| Compound | Case | Functional | Remark | Ga 1s binding energy shift in the initial-state approximation, relative to the Ga mean in the pristine film [eV] | Defect-induced initial-state shift in the Ga 1s binding energy of the same atom [eV] |
|---|---|---|---|---|---|
| amorphous InGaZnO4 of low density (5.24 g/cm³) | Ga atom (bonded to 4 O; 3.22 Å from the defect) at an O vacancy (charge 0; the missing O was bonded to 2 In and 1 Zn; nearest metals In at 1.6 Å, In at 1.7 Å, Zn at 2.2 Å, Ga at 3.2 Å and Zn at 3.3 Å) | r2SCAN | not checked against measurements; a learned potential made the glass; with the core hole its sign may differ | 0.12 | 0.21 |
| a-In–Ga–Zn–O with cation ratio In:Ga:Zn = 1:3:2 | Ga atom (bonded to 4 O; 3.20 Å from the defect) at an O vacancy holding one H (charge +1; as H on metal; the missing O was bonded to 2 Ga and 1 Zn; nearest metals Ga at 2.0 Å, Ga at 2.0 Å, Zn at 2.9 Å, Ga at 3.2 Å and Ga at 3.3 Å) | r2SCAN | not checked against measurements; a learned potential made the glass; without the cell's charged background, about 0.2 eV higher per unit of positive charge; with the core hole its sign may differ | -0.16 | -0.11 |